| Crystal | Symmetry | System | Method | Strain energy per atom [meV per atom] | Uniaxial tensile stress (negative in compression) [GPa] |
|---|---|---|---|---|---|
| Nb2Ru3Co3 | P-4m2 | +0.5% uniaxial strain along [100] | PET-OMat-S (machine-learned potential) | 0.139 | 0.728 |